Compound, Symmetry, Functional, DOS within ~0.2 eV of EF [states/eV per atom]
ordered Nb0.75Ta0.25Mo, "P4/mmm, No. 123", HISS, 0.560